First-principles data

Calculations on B4O5S [P1, #1] with r2SCAN+rVV10 yield a formation energy of -2.16 eV per atom.